Computed values

| Crystal | System | Functional | Remark | Lower bound on log10 S at 600 °C (S being the uptake rate on bare SiGe divided by that on SiO2) | Upper limit of log10(uptake rate on bare SiGe / uptake rate on SiO2) at 600 °C |
|---|---|---|---|---|---|
| bare Si0.5Ge0.5(100), with buckled dimers (p(2×2)) versus amorphous SiO2 with 4.1 OH per nm² | initial uptake of PCl3 with no inhibitor, precursor pressure at the surface 10 Pa | transition-state theory on rev-vdW-DF2//r²SCAN+rVV10 (no better than guessing on published processes) | this method missed its lab check on sticking probabilities; first steps on ideal surfaces, not a film's selectivity; one patch of a glass that a learned potential made; the limits are for a further step that takes 1 s or no time; the slab has a lower form; this approach missed its lab check on selectivity; uptake on bare SiGe may be too high | 5.9 | 8.3 |